DFT results

Crystal  Symmetry  Case  Theory  Remark  Heat of formation [eV per atom]
Zr3Pt  Cmcm  -  hybrid DFT (HSE06)  -  -0.63
HfCo8  I4/mmm  -  DFT (r2SCAN)  -  -0.04
GeIn2S4  I-4m2  -  DFT (r2SCAN)  -  -0.46
Ti2Ir3Ru3  P-3m1  -  MACE-MPA-0 (machine-learned potential)  -  -0.47
Sr2AuPd3Ga4  P-4m2  -  AM05  doubtful: it includes the strain energy of another functional's geometry  -0.68
AgCuSO4  I-4  -  rVV10  -  -0.90
TaPd2Ni  I4/mmm  -  RPA@r2SCAN  doubtful: it includes the strain energy of another functional's geometry  -0.44
V3Nb2  R-3m  -  RPA@r2SCAN  -  0.04
Mg6Si2NF  Fm-3m  -  BLYP  -  -0.73
Pb2SnMgTe4  C2/m  -  DFT (r2SCAN)  doubtful: it includes the strain energy of another functional's geometry  -0.55
SiGe8C  R3m  -  DFT (r2SCAN)  -  0.27
Co6Ag  C2/m  -  SOGGA11  doubtful: it includes the strain energy of another functional's geometry  0.18
LaAlSe3  R-3c  -  PBEsol+D3  -  -1.39
TlSbF6  R-3m  C2/m symmetry prior to optimization  DFT-PBEsol  -  -2.26
Mo2GaC MAX phase  P63/mmc  -  DFT (LDA)  doubtful: it includes the strain energy of another functional's geometry  -0.20
Hf2TaS5Te  P3m1  -  DFT (r2SCAN)  doubtful: it includes the strain energy of another functional's geometry  -1.41
Si2GeC3  Cm  Cm order with 50% unlike pairs  AM05  doubtful: it includes the strain energy of another functional's geometry  -0.03
Bi3PTe6  R3m  -  SCAN+rVV10  doubtful: it includes the strain energy of another functional's geometry  -0.02
HfNb2WC3  R3m  -  DFT-PBEsol  -  -0.62
LaScPtFeZn4  Amm2  -  DFT (r2SCAN)  -  -0.36
Sr2CdAuZn4  Pm  -  DFT (r2SCAN)  -  -0.32
Co3SiGe2  P-3m1  -  PET-OMat-S (machine-learned potential)  -  -0.13
Sc5Ag4Cd  P4/mmm  -  DFT (r2SCAN)  -  -0.30
Ba2CuCd4Al3  P-4m2  -  LAK  doubtful: it includes the strain energy of another functional's geometry  -0.12
LaGaH6  R-3m  -  optB86b-vdW  -  -0.15
Ge2Bi2S5  P-3m1  -  DFT (LDA)  -  -0.40
HfPd2Co  P4/mmm  -  DFT (LDA)  -  -0.63
Cs2RbIrF6  I4/m  -  hybrid DFT (HSE06)  doubtful: it includes the strain energy of another functional's geometry  -2.43
RuCrSb2  Pmc21  -  DFT (r2SCAN)  -  -0.12
Pt3SeS3Te2  P3m1  P3m1 configuration, 17% heteroatomic pairs  HSE06+D3(BJ)  doubtful: it includes the strain energy of another functional's geometry  -0.43
AgBC4N4  P-43m  -  PET-OMAD-S (machine-learned potential)  -  0.34
Co2PdSi2  P3m1  -  PET-OMat-S (machine-learned potential)  -  -0.13